{"compound": "9R lithium (0001) surface", "space_group": "#166", "system": "7.4 Å film", "method": "BLYP", "remark": "doubtful: it includes the strain energy of another functional's geometry", "surface energy [J/m2]": 0.3}
{"compound": "LaYFe₂CGe₂ (010) surface", "space_group": "#8", "system": "8.0 Å film", "method": "HSEsol", "remark": "doubtful: it includes the strain energy of another functional's geometry", "surface energy [J/m2]": 1.3}
{"compound": "corundum-type gallium oxide (11-20) surface", "system": "10.0 Å film", "method": "HISS", "remark": "doubtful: it includes the strain energy of another functional's geometry", "surface energy [J/m2]": 1.7}
{"compound": "Hf5TiN5", "space_group": "C2/m", "system": "(100) surface, 14.1 Å film", "method": "r2SCAN", "surface energy [J/m2]": 3.0}